{"compound": "Rb2SnCl6", "space_group": "Fm-3m, #225", "system": "(110) surface, terminated by 2 Cl, with Rb2SnCl2 beneath", "method": "r²SCAN+rVV10", "offset of occupied surface levels above the VB edge [eV]": 0.14, "azimuthally averaged tensile surface stress [N/m]": 0.0}
{"compound": "RbF", "system": "Schottky-type pair of vacancies, rock-salt", "method": "HSE06", "ΔE_f in the infinite-separation limit with full formal charges [eV]": 1.99}